DFT results

BeCdP4SiSn in I-4
functional: DFT (r2SCAN)
total (electronic + ionic) dielectric constant: 12

CaMgO8W2 in I-4
functional: DFT-PBEsol
total (electronic + ionic) dielectric constant: 19

AlInN4Sc2 in R-3m
functional: DFT-PBEsol
total (electronic + ionic) dielectric constant: 37

AgBiO2 in C2/m
functional: DFT (r2SCAN)
total (electronic + ionic) dielectric constant: 21

I4LiNa2Tl in Cmmm
functional: DFT (LDA)
total (electronic + ionic) dielectric constant: 12

BaN4Sn2Sr in I-4
functional: DFT-PBEsol
remark: doubtful
total (electronic + ionic) dielectric constant: 17

GaMg2N4P in Pmn21, -0.8% biaxial strain in the (001) plane
functional: DFT (r2SCAN)
total (electronic + ionic) dielectric constant: 8

AlInMgSSe3 in P1
functional: DFT-PBEsol
total (electronic + ionic) dielectric constant: 9

KPo2Y in P63/mmc
functional: DFT (r2SCAN)
total (electronic + ionic) dielectric constant: 13

Ba2OTe in P4/nmm, +3% shear strain between [001] and [100]
functional: DFT-PBEsol
total (electronic + ionic) dielectric constant: 17

F6LiPdRb in P312
functional: DFT-PBEsol
total (electronic + ionic) dielectric constant: 5

YAlO3 in Imma, -3% uniaxial strain along [100]
functional: r2SCAN+D3(BJ)
total (electronic + ionic) dielectric constant: 18
expt.: unstrained YAlO3 (Pnma): static permittivity 16 (298 K)